Formula & Case & Theory & Remark & Result \\
\hline
bare TiN(100) & tricarbonyl(trimethylenemethane)ruthenium adsorbed on a full inhibitor layer of CF3COOH (bound by CF3COOH → C2O2F3* + ½ H2; 5.6 per nm²), less one molecule per cell,, 1.78 nm² cell, gas at 10 Pa & transition-state theory on optB88-vdW//r²SCAN+rVV10 & not checked against measurements; its electronic state is in doubt; with estimated vibrations & log10 of the equilibrium fractional coverage by the intact molecule, ignoring reactions (250 °C) -6.8 \\
the gas-phase reaction Si(CH3)3(N(CH3)2) + SiH(NH2)3 → SiH(CH3)3 + Si(NH2)3(N(CH3)2) & second reactant: a molecular model of a hydride on nitride; surface modeled: silicon nitride & transition-state theory with Eckart tunneling on PBE0-D3(BJ)//ωB97X-D3(BJ) & not checked against measurements & log10 of the rate constant in cm³ molecule⁻¹ s⁻¹ (100 °C, high-pressure limit) -30.7; log10 of the rate constant in cm³ molecule⁻¹ s⁻¹ (200 °C, high-pressure limit) -27.8; log10 of the rate constant in cm³ molecule⁻¹ s⁻¹ (300 °C, high-pressure limit) -25.9; log10 of the rate constant in cm³ molecule⁻¹ s⁻¹ (400 °C, high-pressure limit) -24.6 \\